DFT results

According to Stillinger-Weber (force field), CdHgSSe [P3m1] (+2% biaxial strain in the (0001) plane) (remark: without LO-TO splitting) has an ω_max(Γ) of 349 cm-1.